Simulation summary

ScIn2AlO6 (R3) by DFT-r2SCAN → C11 349 GPa, C12 160 GPa, C13 114 GPa, C33 265 GPa, C44 89.3 GPa, C14 9.9 GPa
Ba2ZnHfS5 (Cmc21) by r²SCAN with spin–orbit coupling (remark: The undoped crystal's own electrons and holes change the coefficient by 10 μV/K or more up to 10¹⁸ per cm³ at 900 K, and the second set's often at heavier doping and lower temperature too. Those values hang on the gap, and on giving electrons and holes the same relaxation time. r2SCAN usually makes a gap too narrow. HSE06 gives these bands a gap of 1.90 eV) → number density of carriers of each sign without doping at 900 K 3.8e+16 per cm³